Calculated properties

Task: estimate the HSE06 result for a complex of a Mg-on-Al substitution and a Ca-on-Al substitution in wurtzite AlN (charge -1, spin 1/2, about Cs symmetry, nucleus: N with 4 Al at 1.86 to 1.91 Å, 2.8 Å from the atom with the most spin, mean of 2 alike).
Answer: PAW-sphere p spin population of the atom 0.035 electrons

Task: estimate the HSE06 result for a complex of a vacant O site and a P-on-Si substitution in zircon-type HfSiO<sub>4</sub> (charge 0, spin 1/2, about Cs symmetry, nucleus: O with 1 P at 1.64 Å and 2 Hf at 2.14 to 2.24 Å, 4.3 Å from the atom with the most spin, mean of 2 alike) (remark: this charge is never the stable one).
Answer: PAW-sphere p spin population of the atom 0.019 electrons

Q: What does HSE06 give for a complex of a Hf-on-Zr substitution and a C-on-O substitution in baddeleyite (ZrO<sub>2</sub>) (charge -1, spin 1/2, on the O site with 4 Zr at a mean 2.21 Å, about C1 symmetry, nucleus: O with 1 Hf at 2.15 Å and 3 Zr at 2.19 to 2.26 Å, 2.69 Å from the atom with the most spin) (remark: this charge is never the stable one)?
A: The PAW-sphere p spin population of the atom is 0.021 electrons.

Q: What does HSE06 give for Ge on Ga's site next to Mn on Ga's site in wurtzite GaN (space group P63mc) (charge +1, spin 2, about C1 symmetry, nucleus: N with 1 Mn at 1.92 Å and 3 Ga at 1.97 Å, 1.92 Å from the atom with the most spin)?
A: The PAW-sphere p spin population of the atom is -0.084 electrons.

Task: estimate the HSE06 result for a complex of a Mg-on-B substitution and a C-on-B substitution in c-BN (charge -1, spin 1/2, about C1 symmetry, nucleus: N with 3 B at 1.49 to 1.50 Å, 2.09 Å from the atom with the most spin) (remark: this charge is never the stable one).
Answer: PAW-sphere p spin population of the atom 0.125 electrons

Task: estimate the HSE06 result for a complex of H in an interstitial position and a Sc-on-Hf substitution in monoclinic HfO<sub>2</sub> (charge +1, spin 1/2, about C1 symmetry, nucleus: O with 3 Hf at 2.05 to 2.13 Å, 2.72 Å from the atom with the most spin).
Answer: PAW-sphere p spin population of the atom 0.035 electrons

Task: estimate the HSE06 result for N on O's site next to interstitial Li in alpha-quartz SiO2 (space group P3221) (charge -1, spin 1/2, about C1 symmetry, nucleus: O with 2 Si at 1.60 to 1.66 Å, 1.66 Å from the atom with the most spin) (remark: this charge is never the stable one).
Answer: PAW-sphere p spin population of the atom 0.013 electrons

Task: estimate the HSE06 result for a complex of a N-on-O substitution and an Ag-on-Zn substitution in B4 ZnO (charge +1, spin 1/2, about Cs symmetry, nucleus: N with 1 O at 1.27 Å, 1 Zn at 1.99 Å and 1 Ag at 2.12 Å, part of the defect and with the most spin) (remark: this charge is never the stable one; the ground state is unsure).
Answer: PAW-sphere p spin population of the atom 0.676 electrons